First-principles data

CdO in Fm-3m, at 6 GPa by PBEsol → average DOS within approximately ±0.2 eV of the Fermi level 0.038 states/eV per atom